Calculated properties

Crystal  System  Method  Remark  Result
SiH3(ads) on Mo(110)  periodic surface cell of 1.12 square nanometres  RPBE//rev-vdW-DF2  -  average formation energy per adsorbed species at 0.9 per square nanometre, relative to SiH4 and H2 in the gas phase -1.59 eV; average formation energy per adsorbed species at 1.8 per square nanometre, relative to SiH4 and H2 in the gas phase -1.68 eV; average formation energy per adsorbed species at 2.7 per square nanometre, relative to SiH4 and H2 in the gas phase -1.62 eV
an adlayer of atomic Ti on Al-terminated γ-TiAl(110)  1.37 nm² cell  r2SCAN+rVV10//rev-vdW-DF2  not checked against measurements; the surface itself rearranges; the slab's lower magnetic state isn't used  mean formation energy per adsorbate at 18.3 per nm², against Ti(s) 0.13 eV
adsorbed layer of SiH3 on Si-terminated C54-TiSi2(111)  periodic surface cell of 1.36 square nanometres  r2SCAN+rVV10//rev-vdW-DF2  not checked against measurements; the surface itself rearranges; at best metastable in rev-vdW-DF2  average formation energy per adsorbed species at 8.8 per square nanometre, relative to SiH4 and H2 in the gas phase -0.26 eV
adlayer of atomic Si on Si-terminated PtSi(011) (axes b < a < c)  periodic surface cell of 1.58 square nanometres  rev-vdW-DF2  not checked against measurements; the surface itself rearranges; lies above a mixture of thinner and denser layers in rev-vdW-DF2  average formation energy per adsorbed species at 7.6 per square nanometre, relative to SiH4 and H2 in the gas phase -0.14 eV
an adlayer of SiCl on Si-terminated hexagonal MoSi2(10-11)  1.07 nm² cell  RPBE//rev-vdW-DF2  not checked against measurements  E_f/adsorbate (mean) at 0.9 per nm², gas references SiH4, HCl and H2 -1.22 eV; E_f/adsorbate (mean) at 1.9 per nm², gas references SiH4, HCl and H2 -1.23 eV; E_f/adsorbate (mean) at 2.8 per nm², gas references SiH4, HCl and H2 -1.24 eV; E_f/adsorbate (mean) at 3.7 per nm², gas references SiH4, HCl and H2 -1.10 eV; E_f/adsorbate (mean) at 4.7 per nm², gas references SiH4, HCl and H2 -1.03 eV; E_f/adsorbate (mean) at 5.6 per nm², gas references SiH4, HCl and H2 -0.97 eV
CH3O(ads) on IrAl(110), mixed Al–Ir termination  periodic surface cell of 1.02 square nanometres  r2SCAN+rVV10//rev-vdW-DF2  not checked against measurements; the surface itself rearranges; at best metastable in rev-vdW-DF2; may be far too high, as forms that rebuild the surface were set aside  E_f/adsorbate (mean) at 12.7 per nm², gas references CH4, H2O and H2 1.03 eV
Ti-covered Ti5Si3(0001) surface with Si/Ti termination (atomic Ti adlayer)  periodic surface cell of 1.44 square nanometres  optB88-vdW//rev-vdW-DF2  not checked against measurements; lies above a mixture of thinner and denser layers in rev-vdW-DF2; its magnetic state may differ from rev-vdW-DF2's; the program warned about an electronic state  mean formation energy per adsorbate at 12.5 per nm², against Ti(s) 0.10 eV
an adlayer of CH3C on Si-terminated NiSi2(111)  1.15 nm² cell  r2SCAN+rVV10//rev-vdW-DF2  not checked against measurements; lies above a mixture of thinner and denser layers in rev-vdW-DF2  average formation energy per adsorbed species at 1.7 per square nanometre, relative to CH4 and H2 in the gas phase 2.80 eV; average formation energy per adsorbed species at 2.6 per square nanometre, relative to CH4 and H2 in the gas phase 2.71 eV
SiCl adlayer on the Si-terminated Mo3Si(110) surface  periodic surface cell of 1.35 square nanometres  RPBE//rev-vdW-DF2  not checked against measurements  E_f/adsorbate (mean) at 0.7 per nm², gas references SiH4, HCl and H2 -1.09 eV; E_f/adsorbate (mean) at 3.0 per nm², gas references SiH4, HCl and H2 -1.14 eV; E_f/adsorbate (mean) at 4.4 per nm², gas references SiH4, HCl and H2 -1.05 eV; E_f/adsorbate (mean) at 5.9 per nm², gas references SiH4, HCl and H2 -0.93 eV; E_f/adsorbate (mean) at 7.4 per nm², gas references SiH4, HCl and H2 -0.79 eV; E_f/adsorbate (mean) at 8.9 per nm², gas references SiH4, HCl and H2 -0.60 eV
N adlayer on the Al-terminated Al3Ti(110) surface  periodic surface cell of 1.4 square nanometres  RPBE//rev-vdW-DF2  not checked against measurements; the surface itself rearranges; may be far too high, as forms that rebuild the surface were set aside  adlayer formation energy per adsorbate at 12.9/nm², with gas-phase N2 as the reference state -1.00 eV; adlayer formation energy per adsorbate at 15.0/nm², with gas-phase N2 as the reference state -0.96 eV
adlayer of Cp on Rh(211)  periodic surface cell of 1.78 square nanometres  RPBE//rev-vdW-DF2  not checked against measurements  average formation energy per adsorbed species at 0.6 per square nanometre, relative to CH4 and H2 in the gas phase 5.29 eV; average formation energy per adsorbed species at 1.1 per square nanometre, relative to CH4 and H2 in the gas phase 5.31 eV; average formation energy per adsorbed species at 1.7 per square nanometre, relative to CH4 and H2 in the gas phase 5.44 eV; average formation energy per adsorbed species at 2.2 per square nanometre, relative to CH4 and H2 in the gas phase 5.51 eV; average formation energy per adsorbed species at 2.8 per square nanometre, relative to CH4 and H2 in the gas phase 5.95 eV; average formation energy per adsorbed species at 3.4 per square nanometre, relative to CH4 and H2 in the gas phase 6.18 eV
N adlayer on the Al-terminated RuAl(100) surface  periodic surface cell of 1.07 square nanometres  rev-vdW-DF2  not checked against measurements  adlayer formation energy per adsorbate at 0.9/nm², with gas-phase N2 as the reference state -0.61 eV; adlayer formation energy per adsorbate at 11.2/nm², with gas-phase N2 as the reference state -0.77 eV
an adlayer of TaCp on Al-terminated Al3Ta(110)  1.4 nm² cell  rev-vdW-DF2  not checked against measurements; a forced packing, past saturation  ΔE_f per adsorbate at 5.0 nm^-2 vs. Ta(s), CH4(g), H2(g), mean 6.02 eV
BH(ads) on Co(0001)  periodic surface cell of 0.85 square nanometres  optB88-vdW//rev-vdW-DF2  not checked against measurements  average formation energy per adsorbed species at 21.2 per square nanometre, relative to BH3 and H2 in the gas phase -1.16 eV; average formation energy per adsorbed species at 23.5 per square nanometre, relative to BH3 and H2 in the gas phase -1.04 eV
NH2 adlayer on the Si-terminated TaSi2(10-12) surface  periodic surface cell of 1.53 square nanometres  rev-vdW-DF2  not checked against measurements; the surface itself rearranges  average formation energy per adsorbed species at 5.9 per square nanometre, relative to NH3 and H2 in the gas phase -0.88 eV; average formation energy per adsorbed species at 7.9 per square nanometre, relative to NH3 and H2 in the gas phase -0.83 eV; average formation energy per adsorbed species at 9.8 per square nanometre, relative to NH3 and H2 in the gas phase -0.66 eV; average formation energy per adsorbed species at 11.8 per square nanometre, relative to NH3 and H2 in the gas phase -0.55 eV; average formation energy per adsorbed species at 15.7 per square nanometre, relative to NH3 and H2 in the gas phase -0.30 eV
SiCl adlayer on the Si-terminated Mo5Si3(110) surface  periodic surface cell of 1.01 square nanometres  rev-vdW-DF2  not checked against measurements; at best metastable in rev-vdW-DF2  E_f/adsorbate (mean) at 9.9 per nm², gas references SiH4, HCl and H2 -1.03 eV
nitrogen adatom layer on the NiSi(111) surface exposing both nickel and silicon  periodic surface cell of 1.16 square nanometres  RPBE//rev-vdW-DF2  not checked against measurements; the surface itself rearranges; at best metastable in rev-vdW-DF2; lies above a mixture of thinner and denser layers in rev-vdW-DF2; may be far too high, as forms that rebuild the surface were set aside  adlayer formation energy per adsorbate at 13.0/nm², with gas-phase N2 as the reference state -0.01 eV
cobalt adlayer on CoSi2(110) with mixed Co/Si termination  periodic surface cell of 1.21 square nanometres  r2SCAN+rVV10//rev-vdW-DF2  not checked against measurements; the surface itself rearranges; lies above a mixture of thinner and denser layers in rev-vdW-DF2; may include the slab's own magnetism  mean formation energy per adsorbate at 9.9 per nm², against Co(s) 0.02 eV; mean formation energy per adsorbate at 14.8 per nm², against Co(s) 0.21 eV
adlayer of CuCp on Cu(111)  periodic surface cell of 1.41 square nanometres  r2SCAN+rVV10//rev-vdW-DF2  not checked against measurements  ΔE_f per adsorbate at 0.7 nm^-2 vs. Cu(s), CH4(g), H2(g), mean 6.39 eV; ΔE_f per adsorbate at 1.4 nm^-2 vs. Cu(s), CH4(g), H2(g), mean 6.27 eV; ΔE_f per adsorbate at 2.1 nm^-2 vs. Cu(s), CH4(g), H2(g), mean 6.23 eV; ΔE_f per adsorbate at 2.8 nm^-2 vs. Cu(s), CH4(g), H2(g), mean 6.26 eV; ΔE_f per adsorbate at 3.5 nm^-2 vs. Cu(s), CH4(g), H2(g), mean 6.40 eV; ΔE_f per adsorbate at 5.0 nm^-2 vs. Cu(s), CH4(g), H2(g), mean 6.64 eV
NH(ads) on RhAl(110), mixed Al–Rh termination  periodic surface cell of 1.01 square nanometres  optB88-vdW//rev-vdW-DF2  not checked against measurements; the surface itself rearranges; may be far too high, as forms that rebuild the surface were set aside  average formation energy per adsorbed species at 13.8 per square nanometre, relative to NH3 and H2 in the gas phase 0.33 eV
Sc-covered Al3Sc(111) surface with Al/Sc termination (atomic Sc adlayer)  periodic surface cell of 1.16 square nanometres  optB88-vdW//rev-vdW-DF2  not checked against measurements; lies above a mixture of thinner and denser layers in rev-vdW-DF2; the program warned about an electronic state  mean formation energy per adsorbate at 3.4 per nm², against Sc(s) 0.33 eV; mean formation energy per adsorbate at 5.2 per nm², against Sc(s) 0.28 eV
an adlayer of CH3O on Ru(0001)  1.02 nm² cell  RPBE//rev-vdW-DF2  -  E_f/adsorbate (mean) at 1.0 per nm², gas references CH4, H2O and H2 1.18 eV; E_f/adsorbate (mean) at 2.0 per nm², gas references CH4, H2O and H2 1.19 eV; E_f/adsorbate (mean) at 3.9 per nm², gas references CH4, H2O and H2 1.30 eV; E_f/adsorbate (mean) at 5.9 per nm², gas references CH4, H2O and H2 1.42 eV; E_f/adsorbate (mean) at 6.9 per nm², gas references CH4, H2O and H2 1.45 eV; E_f/adsorbate (mean) at 7.9 per nm², gas references CH4, H2O and H2 1.56 eV
C5H5 adsorbed on the Hf/N-terminated HfN(100) surface  periodic surface cell of 1.54 square nanometres  optB88-vdW//rev-vdW-DF2  not checked against measurements; the program warned about an electronic state  average formation energy per adsorbed species at 3.2 per square nanometre, relative to CH4 and H2 in the gas phase 4.12 eV; average formation energy per adsorbed species at 3.9 per square nanometre, relative to CH4 and H2 in the gas phase 4.41 eV; average formation energy per adsorbed species at 4.5 per square nanometre, relative to CH4 and H2 in the gas phase 4.60 eV
NH/IrSi(011), Si-terminated (axes b < a < c)  periodic surface cell of 1.57 square nanometres  r2SCAN+rVV10//rev-vdW-DF2  not checked against measurements; the surface itself rearranges; lies above a mixture of thinner and denser layers in rev-vdW-DF2  average formation energy per adsorbed species at 12.7 per square nanometre, relative to NH3 and H2 in the gas phase 0.38 eV; average formation energy per adsorbed species at 14.0 per square nanometre, relative to NH3 and H2 in the gas phase 0.52 eV; average formation energy per adsorbed species at 14.6 per square nanometre, relative to NH3 and H2 in the gas phase 0.59 eV